* Ta2ZrHfTe8 (No. 164): HSE06+D3(BJ) electronic DOS in a window of about ±0.4 eV centered on the Fermi energy 0.367 states/eV per atom
* Pt10Na3Si5 (No. 155), silver-on-platinum substitution (Ag_Pt) (site 1 of 3), 1 in 20: GGA-PBEsol electronic DOS in a window of about ±0.4 eV centered on the Fermi energy 0.307 states/eV per atom
* BiNdSbO4I (No. 139): GGA-PBEsol electronic DOS in a window of about ±0.4 eV centered on the Fermi energy 0.603 states/eV per atom, spin polarisation near the Fermi level 98.22 %, maximum atom-resolved spin moment 2.805 Bohr magnetons, enthalpy of mixing ΔH_mix from the P4/mmm end members NdBi2O4I and NdSb2O4I -14.66 meV atom⁻¹
* GaAl2Zn3Hf (No. 12): DFT-LDA electronic DOS in a window of about ±0.4 eV centered on the Fermi energy 0.321 states/eV per atom